First-principles data

| formula | space group | case | theory | remark | result |
|---|---|---|---|---|---|
| Cu₈AgAu | P2/m | - | GGA-PBEsol | - | density of states within about 0.2 eV of the Fermi energy 0.286 states/eV per atom; Voigt–Reuss–Hill shear modulus 52.46 GPa; Young's modulus E in the Hill approximation 141.8 GPa; Poisson's ratio (Voigt–Reuss–Hill average) 0.352; longitudinal sound speed in the polycrystalline material 4.638 km s⁻¹; speed of sound (shear waves, polycrystal) 2.219 km s⁻¹ |
| AsS₂ | C2/m | uniaxial [010] strain of +2%, laterally clamped | evGW0@PBEsol | - | calculated band-gap energy 1.4 eV |
| Fe₃B₂ | P4/mbm | at p = 6 GPa | DFT-LDA | - | magnetic moment per atom 0.9 Bohr magnetons per atom |
| CsIF2 | R-3m | - | GGA-PBEsol | without LO-TO splitting | maximum zone-center phonon frequency (no LO-TO splitting) 440 cm^-1 |
| Zn₂GeTe₄ | I4̄2m | - | PET-OMAD-S (machine-learned potential) | - | atomic volume 30 Å3/atom |
| ZnNiO2 | Pmmm | - | PBEsol+SOC | - | maximum local spin moment 1.281 μ_B; magnitude of the largest atomic orbital magnetic moment 0.129 μ_B |
| Ba₂IrNiO₆ | Fm3̄m | - | HSE | - | maximum local spin moment 1.750 μ_B |
| LuPt3Ge | P4mm | - | GGA-PBEsol | - | density of states within about 0.2 eV of the Fermi energy 0.358 states/eV per atom; Voigt–Reuss–Hill shear modulus 48.71 GPa; Young's modulus E in the Hill approximation 130.7 GPa; elastic stiffness constant C11 207.0 GPa; elastic stiffness constant C12 108.3 GPa; elastic stiffness constant C13 96.47 GPa |